Simulation summary

crystal	space group	system	theory	remark	result
CdHgTeS	I212121	-	r2SCAN+rVV10	-	bulk elastic modulus 51 GPa
(013)-oriented CuMgAs surface	Pnma	-	r2SCAN+rVV10	-	specific surface energy 0.95 J m-2
Ga7InSb8	F-43m	H_i defect	the study of a defect (r2SCAN+rVV10, against HSE06's band edges)	-	defect formation energy (DFE) with EF at the center of the band gap, under defect-favoring growth conditions 2.01 eV
Ni2CoTi	Amm2	-	the RPA on formation and cohesion (on r2SCAN's orbitals)	-	RPA cohesive energy 4.65 eV per atom
GaNd3O6	Cmc21	-	HSE06 with spin-orbit coupling where it matters, over all directions	without spin-orbit coupling	effective mass of electrons 0.48 mₑ
Pt2B	Pnnm	-	r2SCAN meta-GGA	-	calculated band gap 0.00 eV
cubic uranium(III) nitride	-	-	DFT (PBEsol)	-	net magnetic moment μ 0.55 μB/atom
CoCaSi2O6	C2/c	Va_O^{×} defect	r2SCAN+U	-	vacancy-induced change in total magnetic moment 0.00 μB
rhombohedral dibismuth tritelluride	R-3m	-	r2SCAN+U+rVV10	-	area-normalized exfoliation energy 19.1 meV Å⁻²
Sb3AsS6	Pmc21	Ge_As defect	the study of a defect (r2SCAN+rVV10, against HSE06's band edges)	-	defect formation energy (DFE) with EF at the center of the band gap, under defect-favoring growth conditions 0.53 eV
Zr3Cu2Tl2Se8	C2/m	-	r2SCAN meta-GGA	-	ion-clamped dielectric constant (r²SCAN) 10.88
double perovskite tricalcium tungstate	-	-	G₀W₀@r2SCAN (with r2SCAN's spin-orbit coupling added)	-	calculated direct QP gap (G₀W₀+SOC) 5.45 eV; calculated Eg,dir − Eg (G0W0+SOC) 0.21 eV
NbAsTe	Immm	O_i defect	r2SCAN meta-GGA	-	binding energy Eb of one inserted O atom 1.45 eV; volume change on inserting one O atom 13.8 Å3; change in the cell's net magnetic moment due to a single oxygen interstitial 0.00 μB
GaNaTe2	I4/mcm	-	HSE06 hybrid DFT	-	calculated Eg (direct) 1.09 eV; calculated band-gap energy (incl. SOC) 0.82 eV
Pt5Ge	C2/m	(023) surface	r2SCAN meta-GGA	-	WF 5.44 eV
BeHgSe2	I-42d	-	DD-RSH-CAM with spin-orbit coupling	-	calculated band gap 2.10 eV